Computed values

CaMgS₂ (space group R3̄m, rhombohedral) was studied in the study of doping limits (r²SCAN+rVV10, against HSE06's band edges), where its p-type doping limit above the valence-band top equals -0.24 eV and its n-type doping limit below the conduction-band bottom equals 0.15 eV.
Within the study of doping limits (r²SCAN, against HSE06's band edges), Na3Y7Ge2S8 (space group P1) is found to have a p-type doping limit above the valence-band top of 0.84 eV and a n-type doping limit below the conduction-band bottom of -0.63 eV.
Within the study of doping limits (r²SCAN+rVV10, against HSE06's band edges), BrINa₆O₂ (space group Fm3̄m, cubic) is found to have a p-type doping limit above the valence-band top of 0.48 eV and a n-type doping limit below the conduction-band bottom of -0.53 eV.
Within the study of doping limits (r²SCAN+rVV10, against HSE06's band edges), La₂SSe₂ (space group Pnma, orthorhombic) is found to have a p-type doping limit above the valence-band top of -0.12 eV and a n-type doping limit below the conduction-band bottom of -1.48 eV.
Within the study of doping limits (r²SCAN, against HSE06's band edges), K₂NbO₆Ta (space group Cm, monoclinic) is found to have a p-type doping limit above the valence-band top of 1.04 eV and a n-type doping limit below the conduction-band bottom of -0.87 eV.
Al₃LiNaSbTe₄ (space group P1, triclinic) was studied in the study of doping limits (r²SCAN+rVV10, against HSE06's band edges), where its p-type doping limit above the valence-band top equals 0.97 eV, its n-type doping limit below the conduction-band bottom equals 0.93 eV and its lower doping limit equals 0.93 eV.
Within the study of doping limits (r²SCAN+rVV10, against HSE06's band edges), GeLa₂SrTe₂ (space group P3̄m1, trigonal) is found to have a p-type doping limit above the valence-band top of 0.43 eV and a n-type doping limit below the conduction-band bottom of -1.00 eV.
KLiSiAs2 (space group Fddd) was studied in the study of doping limits (r²SCAN, against HSE06's band edges), where its p-type doping limit above the valence-band top equals -0.29 eV and its n-type doping limit below the conduction-band bottom equals 0.27 eV.
SiC (space group Pnnm) was studied in the study of doping limits (r²SCAN, against HSE06's band edges), where its p-type doping limit above the valence-band top equals -0.59 eV and its n-type doping limit below the conduction-band bottom equals -0.82 eV.
K3AuO2 (space group P41212) was studied in the study of doping limits (r²SCAN, against HSE06's band edges), where its p-type doping limit above the valence-band top equals 0.72 eV and its n-type doping limit below the conduction-band bottom equals 1.19 eV.
tetragonal AsCu₃S₄ was studied in the study of doping limits (r²SCAN, against HSE06's band edges), where its p-type doping limit above the valence-band top equals -1.17 eV and its n-type doping limit below the conduction-band bottom equals 0.14 eV.
Bi₂O₇Pt₂ pyrochlore was studied in the study of doping limits (r²SCAN, against HSE06's band edges), where its p-type doping limit above the valence-band top equals 0.99 eV and its n-type doping limit below the conduction-band bottom equals 0.69 eV.